First-principles data

| compound | symmetry | case | theory | remark | isotropic ¹²⁵Te hyperfine coupling a [MHz] | anisotropic ¹²⁵Te hyperfine constant b (A∥ = a + 2b) [MHz] |
|---|---|---|---|---|---|---|
| monoclinic ZrO2 | P2_1/c | Te_O defect, charge +1, spin 1/2, on the O site with 3 Zr at a mean 2.09 Å, about C1 symmetry, nucleus: Te with 2 O at 2.40 to 2.64 Å and 4 Zr at 2.60 to 2.96 Å, part of the defect and with the most spin | DD-PBE0 on HSE06 geometries | this charge is never the stable one; the isotropic part lacks core polarization | -159 | -690 |